BaBiCl₈La [C2]; PET-OMat-S (machine-learned potential) (remark: doubtful: the cell and its end members may not have kept one structure); ΔH_mix relative to BaLa₂Cl₈ (C2/m) and BaBi₂Cl₈ (C2/m): 1.435 meV/atom